crystal & symmetry & system & functional & remark & result \\
\hline
BaAs2O6 & P6_3/mcm & at 600 kelvin & r2SCAN meta-GGA & - & lattice thermal conductivity 6.2 W/(m K); isotopically pure lattice thermal conductivity 6.2 W/(m K); lattice thermal conductivity in 100 nm grains 4.9 W/(m K); lattice thermal diffusivity 2.2 mm²/s; isochoric heat capacity 2.78 MJ/(m³ K); heat capacity weighted anharmonic linewidth percent of frequency 2.2 \\
Pt2Ba3O9 & R-3c & at 600 kelvin & r2SCAN meta-GGA & metallic, and in good metals electrons carry most of the heat; the lattice part leaves out scattering by electrons, so may be too high & lattice thermal conductivity (a) 1.2 W/(m K); lattice thermal conductivity (b) 1.2 W/(m K); lattice thermal conductivity (c) 1.1 W/(m K) \\